CaTiSiGeO<sub>7</sub> (P1), on the lattice of CaZrSiGeO7 | DFT-PBEsol | calculated E<sub>gap</sub> 2.8 eV
CuAg3Au3In3 (P3m1), on the lattice of CuNi3Au3In3 | v2-sregTM | D(E) averaged from about 0.2 eV below to about 0.2 eV above E<sub>F</sub> 0.315 states/eV per atom
CdHg<sub>3</sub>Zn<sub>4</sub>Se<sub>8</sub> (P3m1), -1.6% biaxial strain in the (10-10) plane | MACE-MPA-0 (machine-learned potential) | strain energy E<sub>s</sub> 3.215 meV atom⁻¹ | mean biaxial stress (tension positive) -1.193 GPa
ilmenite-type ZnSnO3 (R-3), -1% uniaxial strain along [0001] | PBEsol+D3 | CBM effective mass 0.18 m₀
YIn<sub>4</sub> (P2<sub>1</sub>/m) | hybrid DFT (HSE06) (remark: doubtful: it includes the strain energy of another functional's geometry) | ΔH<sub>f</sub> -0.4 eV atom⁻¹
Ru2AgCu5 (P3m1), +3% uniaxial strain along [0001] | PET-OMat-S (machine-learned potential) | strain energy E<sub>s</sub> 7.210 meV atom⁻¹ | uniaxial stress (tension positive) 5.753 GPa
Rb<sub>2</sub>FeF<sub>5</sub> (P4/mmm) | DFT (r2SCAN) | ΔH<sub>f</sub> -2.9 eV atom⁻¹
Cs<sub>2</sub>Sr<sub>2</sub>AsSb (P4mm) | M06-2X | calculated E<sub>gap</sub> 3.5 eV
CdHg<sub>2</sub>Zn<sub>2</sub>S<sub>5</sub> (R3m) | SevenNet-l3i5 (machine-learned potential) | K<sub>0</sub> 56 GPa
C<sub>14</sub>H<sub>30</sub>Cl<sub>2</sub>N<sub>4</sub>O<sub>8</sub> (P1), at 1 GPa | r²SCAN-L | calculated smallest direct gap 4.779 eV
Al<sub>3</sub>S<sub>4</sub> (C2/m) | DFT-PBEsol | ΔH<sub>f</sub> -1.0 eV atom⁻¹
Li<sub>2</sub>MgSi (F-43m) | DFT-PBEsol (remark: doubtful: the gap is so narrow that the bands may be crossed or inverted) | calculated E<sub>gap</sub> 0.1 eV
Sc<sub>5</sub>GeS<sub>4</sub> (I4/m) | DFT (LDA) | calculated E<sub>gap</sub> 0.0 eV
Cd2GeO4 (I4/mmm) | DFT-PBEsol | reflectance at 589 nm 18.30 % | n(589 nm) 2.464 | extinction coefficient at 589 nm 0.256 | n(193 nm) 2.347 | extinction coefficient at 193 nm 0.782
MnAl (Pm-3m), +0.8% biaxial strain in the (001) plane | MS1 | calculated E<sub>gap</sub> 0.0 eV
BaPrAlO<sub>4</sub> (I4mm) | DFT (r2SCAN) (remark: doubtful: the cell isn't fully relaxed) | net magnetization 0.3 Bohr magnetons per atom